DFT results

r2SCAN run on N at an interstitial site in the Σ3(111)[1-10] symmetric tilt grain boundary of bcc Mo, 0.17 nm² of boundary per N atom, tensile test along the boundary normal at T = 0 K, in-plane lattice constants held fixed, 30-site bicrystal, shortest in-plane dimension 4.5 Å, boundary separation 14 Å, zero strain at the length of the solute-free bicrystal finished: distance between the Mo-N neighbours that the load stretches most (at 0% strain) = 2.11 Å, largest void radius r_void to the nearest atomic center at ε = 0% = 1.9 Å
r²SCAN-D4//ωB97X-D3(BJ) run on gaseous CaMe, name: methylcalcium (remark: not checked against measurements) finished: vertical ionization energy = 5.45 eV, first adiabatic ionization energy = 5.42 eV, EA_vert = 0.72 eV, adiabatic electron affinity = 0.76 eV, anion vertical detachment energy = 0.75 eV
PBEsol ΔSCF on r²SCAN+rVV10 geometries run on (0001) face of beta-Si3N4 bearing 6.0 NH2 and 6.0 NH species per square nanometre, surface N atom (bonded to 2 H and Si, and to Hf of the adsorbate; donating an H bond to N; 0.1 Å above the adsorbate-free surface's top heavy atom; one of 3 alike) beside the adsorbed product of the step N-HfCl3* + N2H4 → N-HfCl2(NHNH2)* + HCl (earlier: HfCl4 binds at N-H and loses Cl as HCl), 0.67 nm⁻² coverage (remark: its lab check passed, but had no case like this; the product may have lower forms) finished: N 1s BE (vs. E_vac of the adsorbate-free surface, one-point calibration to experiment) = 402.42 eV, ΔEB(N 1s) relative to the substrate line = 1.86 eV
r2SCAN run on non-crystalline InGaZnO4 formed by cooling at 270 kelvin per picosecond, Zn atom (bonded to 4 O; 2.93 Å from the defect) at interstitial H (charge -1; as H on metal; nearest metals Zn at 1.7 Å, In at 1.8 Å, Zn at 2.9 Å, Ga at 3.2 Å and In at 3.4 Å) (remark: not checked against measurements; a learned potential made the glass; usually not the lowest form at this charge; includes a lasting rearrangement of the glass; without the cell's charged background, about 0.2 eV higher per unit of positive charge; with the core hole its sign may differ) finished: Zn 1s binding energy shift in the initial-state approximation, relative to the Zn mean in the pristine film = 0.41 eV, initial-state ΔBE(Zn 1s) vs. the same atom without the defect = 0.06 eV
r²SCAN+rVV10 run on bare Ru(0001), (cyclopentadienyl)tris(dimethylamido)hafnium adsorbed on a full inhibitor layer of butanethiol (bound by BuSH → C4H9S* + ½ H2; 5.7 per nm²), less one molecule per cell,, 1.57 nm² cell (remark: not checked against measurements) finished: molecular E_ads, negative for exothermic adsorption = -0.74 eV
ωB97X-D3(BJ) run on gas-phase proton-transfer reaction SiH3N(CH3)2 + HCOOH → SiH3OCHO + HN(CH3)2 finished: reacting Si-N bond length in reactant 1 = 1.72 Å, Si–N Mayer bond order in the first reactant (reacting bond) = 1.11, q(Si) (Hirshfeld, reactant 1) = 0.34 e, length of the hydrogen–oxygen bond that reacts in the second reactant = 0.97 Å, BO_Mayer(H–O) of the reacting bond in reactant 2 = 0.95
LC-ωPBE-D3(BJ)/SMD//B3LYP-D4 run on H3PO4 attack on a Ge(OH)3-OSi(OH)3 cluster representing oxidized SiGe with Ge–O bond rupture in aqueous medium, explicit solvation by 3 further H2O, 1 mol dm⁻³ etchant, by an associative mechanism (remark: this method missed its lab check; the change with temperature is unreliable) finished: log10 of the reaction rate per bond in 1/s from the Eyring equation at 80 °C with 1 M etchant = 4.7, log10 of the reaction rate per bond in 1/s from the Eyring equation at 160 °C with 1 M etchant = 3.9
RPBE//r²SCAN+rVV10 run on α-cristobalite SiO2(101) with 4.9 single Si-OH groups per nm², reaction O-Zr(C5H5)(NMe2)2* → O-ZrH(C5H5)(NMe2)* + MeN=CH2 (β-hydride elimination; following O-H* + ZrCp(NMe2)3 → O-Zr(C5H5)(NMe2)2* + HNMe2; the grafted Zr is bonded to one O of the surface), cell cross-section 1.63 nm² parallel to the surface (remark: not checked against measurements) finished: activation energy barrier (Ea) = 1.90 eV, Eb,rev referenced to the adsorbed products = 0.57 eV, ΔE‡_overall, largest rise from any state to a subsequent one, desorption step included = 1.90 eV
PBE0-D3(BJ)//ωB97X-D3(BJ) run on gaseous MoH2F3⁺, triplet, rearranged, cation of: trifluorodihydridomolybdenum (remark: the singlet is spin-contaminated, so the true gap is probably about twice this) finished: singlet energy relative to the triplet (without ZPE) = 0.36 eV
PBEsol run on zinc- and hafnium-codoped wurtzite GaN, with 16.7% and 16.7% of cation sites occupied, respectively, (0001) film, εxx = εyy = +2%, single SQS cell (Ga32Zn8Hf8N48) (remark: not checked against measurements) finished: basal-plane static dielectric constant at fixed strain = 12.00, c-axis static dielectric constant, strain-clamped = 16.33
r²SCAN+rVV10 run on bare W(110), reaction [C5H14NSi]* + Hf(OiPr)4 → OiPr* + [C5H14NSi]Hf(OiPr)3* (Hf(OiPr)4 = tetraisopropoxohafnium) at a full inhibitor layer of (dimethylamino)trimethylsilane (bound by SiMe3(NMe2) → SiC5H14N* + ½ H2; 2.0 per nm²), 1.48 nm² cell (remark: not checked against measurements) finished: transition-state level, with the zero of energy at the separated reactants = 1.58 eV, energy barrier with respect to the adsorbed state = 2.42 eV, E(adsorbed products) − E(separated reactants) = 0.23 eV
r2SCAN run on amorphous mixed oxide of indium, gallium and zinc in the atomic proportions 1:1:2, O atom (neighbours Ga at 1.82 Å (which has 4 O), In at 2.09 Å (5 O), In at 2.13 Å (5 O); 2.74 Å from the defect) at an O vacancy (charge +2; the missing O was bonded to 1 In and 2 Ga; nearest metals In at 2.2 Å, Ga at 3.0 Å, Ga at 3.0 Å, Zn at 3.1 Å and Ga at 3.4 Å) (remark: not checked against measurements; a learned potential made the glass; without the cell's charged background, about 0.2 eV higher per unit of positive charge; with the core hole its sign may differ) finished: O 1s binding energy shift in the initial-state approximation, relative to the O mean in the pristine film = 0.11 eV, initial-state ΔBE(O 1s) vs. the same atom without the defect = 0.49 eV
rev-vdW-DF2 on r²SCAN+rVV10 geometries run on a-BN (sp²), reaction B-N + HF → B-F + H-N of one molecule with one B-N bond, single site chosen for a low-energy product: bond length 1.51 Å, B under attack bound to 3 N, departing N bound to 3 B with angles of 105° and 135° to that bond (remark: the same calculation in r2SCAN+rVV10 missed its lab check on reaction energies; the glass is a bond-switching model; the molecule splits at another bond first) finished: energy of the product minus that of the free molecule plus the empty glass = -3.54 eV
LAK on r²SCAN geometries run on Ga-doped Ge (Fd-3m, 2.0×10²⁰ cm⁻³, 0.463 at.% substitutional Ga), regularly spaced neutral dopants, constrained to the pristine r2SCAN cell, no SO coupling, CBM assigned to the L point (remark: the same calculation in HSE06 missed its lab check) finished: calculated carrier-induced bandgap shift at matched hole density (undoped host, uniform neutralising background) = 0.001 eV, optical gap widening in a charged cell of the undoped host with as many holes and a uniform negative background = 0.282 eV, optical effective mass of the undoped host with the same number of holes in a jellium background = 0.268 m₀, unscreened plasma energy of the pristine host with as many holes and a uniform compensating background charge = 1.02 eV
scalar-relativistic r²SCAN run on an isolated pair of neutral V and Br atoms, lowest electronic state found finished: energy gap between the two lowest electronic configurations found at 1.1 Å = 0.58 eV, energy gap between the two lowest electronic configurations found at 1.2 Å = 0.12 eV, energy gap between the two lowest electronic configurations found at 1.3 Å = 0.34 eV, energy gap between the two lowest electronic configurations found at 1.4 Å = 0.21 eV, energy gap between the two lowest electronic configurations found at 1.5 Å = 0.01 eV, energy gap between the two lowest electronic configurations found at 1.6 Å = 0.27 eV
r2SCAN run on NiSi (Pnma), W substitutional on Ni, chemical potentials bounded by the elemental phases or spontaneous vacancy formation, competing compounds not considered (remark: not checked against measurements) finished: heat of solution of bulk tungsten at the Ni-rich limit = 2.05 eV, heat of solution of bulk tungsten at the Si-rich limit = 1.10 eV
r²SCAN-D4//ωB97X-D3(BJ) run on post-reactive complex for ZrF4 + SiH2Cl2 → ZrClF3 + SiH2ClF (ligand exchange, gas phase), in the singlet electronic state (remark: not checked against measurements) finished: relative enthalpy ΔH at 298 K (isolated reactants taken as zero) = -55.1 kJ mol⁻¹
B2GP-PLYP-D3(BJ)//ωB97X-D3(BJ) run on gas-phase dissociative ionization e⁻ + Si(tBu)Cl2 → Si(tBu)Cl⁺ + Cl + 2 e⁻ (remark: not checked against measurements) finished: thermodynamic energy threshold E_thr at 0 K = 11.38 eV
scalar-relativistic LDA run on isolated neutral Sc–Mn atom pair, collision: head-on, energy: CM frame, electronic state: lowest found (remark: not checked against measurements) finished: minimum interatomic separation R_min in a collision at 1000 eV = 0.4982 Å, minimum interatomic separation R_min in a collision at 3000 eV = 0.3333 Å
harmonic transition-state theory on RPBE//rev-vdW-DF2 run on Ti(NH)F2* dissociation into TiF2* and NH* on the N/Ti-terminated TiN(100) surface (remark: the barrier may be too low, as DFT didn't follow the whole path) finished: 200 °C forward rate constant, log10(k/s⁻¹) = -16.3, 300 °C forward rate constant, log10(k/s⁻¹) = -11.3, 400 °C forward rate constant, log10(k/s⁻¹) = -7.9, log10 of the reverse rate constant in s⁻¹ at 300 °C, per site at unit coverages = 4.2
r²SCAN+rVV10 run on H-terminated Si(111) with one H per top-layer Si atom, etch step (*Si)GeHF2 + H2O(g) → *SiH + GeHF2(OH)(g) (H2O breaking the last Ge-Si back bond), simulation cell with a 1.15 nm² cross-section parallel to the surface finished: length of the newly formed Si-H bond in the product = 1.50 Å
PBEsol (partly with r²SCAN force constants) + T-matrix run on rutile SnO2 (P42/mnm), interstitial Fe, q = +3, 5 unpaired spins (remark: not checked against measurements; the defect's scattering is probably a little low; a weak resonance can come from the cell's size; leaves out scattering by the defect's spin or reorientation; rough, as an atom is too loosely held to be harmonic) finished: phonon frequency at the scattering resonance = 1.1 THz
r2SCAN run on amorphous In2O3, In atom (bonded to 5 O at 2.06 to 2.23 Å), defect-free, melt-quenched sample 4 (remark: such values missed their lab check, which had only other elements; a learned potential made the glass) finished: ¹¹⁵In quadrupole coupling C_Q (eQV_zz/h) = 124 MHz, EFG tensor asymmetry = 0.49
transition-state theory on r²SCAN+rVV10 run on AlN(0001), with NH2 on three in four of the top Al atoms and NH3 on the rest, reaction N-H* + HfCp2Cl2 → N-Hf(C5H5)2Cl* + HCl (HfCp2Cl2 = dichlorobis(cyclopentadienyl)hafnium), 1.00 nm² cell, gas at 10 Pa (remark: this method missed its lab check on sticking probabilities; a higher saddle may lie on the way; an upper limit; the polar slab has an unscreened field) finished: Arrhenius activation energy of the surface reaction starting from the adsorbed state at 250 °C = 1.74 eV, log10 A (s⁻¹), reaction from the adsorbed state, 250 °C = 12.4, lg(k/s⁻¹) for the reaction starting from the adsorbed state, 250 °C = -4.4, log10 of the reactive sticking coefficient at 250 °C = -16.6